Q: What does HSE06-D3(BJ)//r2SCAN+rVV10 give for the etch step (*Si)3SiBr + Cl(g) → Si-Cl-Si, with the radical bridging the two atoms whose bond has parted (Cl• breaking the Si-Si back bond) on Si(111), with one Br on each top Si atom (1.15 nm² cell) (remark: not checked against measurements; the gas has taken charge in one state, which semilocal DFT tends to put too low; without the halogen atom's spin-orbit coupling)?
A: The E_ads before reaction (negative = bound) is -0.38 eV.